Calculated properties

Q: What does rev-vdW-DF2 give for Zr<sub>2</sub>S<sub>4</sub>Br<sub>3</sub>Cl in P1 (remark: doubtful: it includes the strain energy of another functional's geometry)?
A: The enthalpy of formation is -1.47 eV/atom.